| Formula | Space group | Case | Method | Remark | Result |
|---|---|---|---|---|---|
| Al2TeSe | #160 | - | LDA | - | hole mass (harmonic mean over directions) 0.304 m_e; shear modulus (Hill average) 18.11 GPa; Young's modulus (Hill average) 45.18 GPa; elastic constant C11 84.51 GPa; elastic constant C12 22.79 GPa |
| CsLiCrO4 | #216 | (111)-plane biaxial strain: +1.5% | PBE | doubtful | hole mass (harmonic mean over directions) 2.741 m_e |
| InScAl2O6 | #14 | - | PBE | - | hole mass (harmonic mean over directions) 1.259 m_e; shear modulus (Hill average) 61.63 GPa; Young's modulus (Hill average) 159.7 GPa |
| Ta2O5 | #65 | uniaxial [100] strain of -0.8% | r2SCAN | - | hole mass (harmonic mean over directions) 2.125 m_e; energy relative to the unstrained cell 0.790 meV/atom; uniaxial stress, positive in tension -2.147 GPa |